DFT results

We ran r²SCAN+rVV10 with HSE06 band edges on Pmc2₁ AlInN₂ (010) [wurtzite (10-10)] with a P4₂/nmc HfO₂ (101) overlayer, fit 2 and found that its valence offset (film less substrate) is -1.53 eV and its conduction offset (film less substrate) is 2.26 eV.

We ran r²SCAN+rVV10 on a Cmcm ZrSi (111)/C2/c CaAl₄O₇ (110) junction and found that its shortest distance across is 2.09 Å and its interface dipole is 0.889 eV.

When R-3m Bi₂Te₃ (0001) with a R-3m CdCl₂ (0001) overlayer is calculated with r²SCAN+rVV10 with HSE06 band edges, the valence offset (film less substrate) is -3.41 eV and the conduction offset (film less substrate) is 1.19 eV.

We ran r²SCAN+rVV10 with HSE06 band edges on Pm-3m K₃OI (100) with a Pnma TcP₃ (100) overlayer and found that its valence offset (film less substrate) is 0.446 eV and its conduction offset (film less substrate) is -0.960 eV.

When R-3m LiCoO₂ (0001) with an I4₁/amd BaCu₂O₂ (100) overlayer is calculated with r²SCAN+rVV10 with HSE06 band edges, the valence offset (film less substrate) is 1.15 eV and the conduction offset (film less substrate) is -0.521 eV.

We ran r²SCAN+rVV10 on an I4/mmm Ba₄Sb₂O (001)/Fm-3m BaSe (100) junction and found that its work of separation is 0.386 J/m², its shortest distance across is 3.43 Å and its interface dipole is 0.0530 eV.

We ran r²SCAN+rVV10 on Pnnm InS(100) on Pnma YScO3(100) and found that its work of separation is 0.592 J/m², its shortest distance across is 2.22 Å and its interface dipole is 1.22 eV.

When a Pmmn Cu₃Sn (100)/P4₂/mnm TiO₂ (101) junction is calculated with r²SCAN+rVV10 (remark: this method failed a lab check: work of separation), the work of separation is 0.945 J/m².

When dolomite-type B₂BaO₆Ti is calculated with DFT-r2SCAN, the density is 4.18 g/cm³, the energy above competing phases is -13 meV/atom and the cohesive energy is 6.64 eV/atom.

We ran r²SCAN+rVV10 with HSE06 band edges on Fd-3m Si (100) with a P-4m2 AlInP₂ (100) [zincblende (110)] overlayer and found that its valence offset (film less substrate) is -0.445 eV and its conduction offset (film less substrate) is 0.626 eV.

When a P4mm PbTiO₃ (100)/Pm-3m LaAlO₃ (110) junction is calculated with r²SCAN+rVV10, the work of separation is 1.86 J/m², the shortest distance across is 1.91 Å and the interface dipole is -0.0662 eV.

We ran r²SCAN+rVV10 on Fm-3m Rh(110) on P21/c Ba2TiO4(10-1) (remark: this method failed a lab check: work of separation) and found that its work of separation is 1.51 J/m².

We ran HSE06 with r²SCAN's spin-orbit shift on the phosphorene/GaS vdW heterojunction and found that its calculated lower sheet's gap is 3.30 eV and its calculated upper sheet's gap is 1.55 eV.

We ran DFT-r2SCAN on AlAsSZn (space group R3m, #160) and found that its bulk modulus is 74 GPa.

When a Pm-3m YB₆ (110)/P6₃mc CdS (11-20) junction is calculated with r²SCAN+rVV10 (remark: this method failed a lab check: work of separation), the work of separation is 1.05 J/m².

When Fm-3m ThN(100) on Fm-3m Cu(110), fit 4 is calculated with r²SCAN+rVV10, the work of separation is 2.82 J/m², the shortest distance across is 2.13 Å and the contact potential is -2.01 eV.